TiSnSe4 [P222_1], 2:2 superlattice by LAK (remark: doubtful: it includes the strain energy of another functional's geometry) -> formation energy per atom -0.65 eV per atom
BiSbSe3, 2D sheet, bilayer, one layer rotated by 180°, Se directly above Sb by rev-vdW-DF2 -> electron affinity 5.22 eV
BaNiPdAs2 [P21/m], 1 + 1 superlattice by r²SCAN (remark: doubtful: it includes the strain energy of another functional's geometry) -> formation energy per atom -0.75 eV per atom
CdMgZn2Se4 [P3m1] by PBEsol -> second-order elastic constant C33 100.6 GPa, second-order elastic constant C44 16.24 GPa, highest Gamma-point phonon wavenumber of the calculated cell 306.8 cm^-1
CdSc2Se4, 2D sheet by PBE+D3(BJ) -> unit cell dimension a 4.150 Å, ⟨dNN⟩ 2.555 Å, vertical height h between the lowest and highest atoms 9.913 Å
Sn4SSe3 [Pm] by LDA -> directionally averaged hole effective mass (harmonic mean) 0.467 m₀
Al2PAs [R3m] by r²SCAN -> directionally averaged hole effective mass (harmonic mean) 0.308 m₀
MoTe2, sheet, two layers, turned 180°, Te over Mo by HSE06@PBE -> electron affinity 3.54 eV
InGaSe2, 2D sheet, bilayer, parallel stacking, Se over In by PBE+D3(BJ) -> unit cell dimension a 3.894 Å, ⟨dNN⟩ 2.571 Å, vertical height h between the lowest and highest atoms 13.27 Å, vertical separation of the two layer centers 8.149 Å
ZrS2, 2D sheet, double layer, interlayer rotation 180°, S–S eclipsed across the interface by PBE+D3(BJ) -> ionization potential (IP) 6.38 eV
ZrWSSe3 [P-3m1], 2:2 superlattice by GFN1-xTB (tight binding) (remark: doubtful: it relaxed to a cell whose proportions differ from the given one's by over 8%) -> density of electronic states g(E) within roughly 0.4 eV on either side of the Fermi level 0.372 states/eV per atom
GaAlSb2 [R3m] by PET-OMAD-S (machine-learned potential) -> formation energy per atom -0.12 eV per atom